compound, symmetry, method, density of states within about 0.4 eV of the Fermi level [states/eV per atom]
C2GaPZr4, P-6m2, mBEEF, 0.365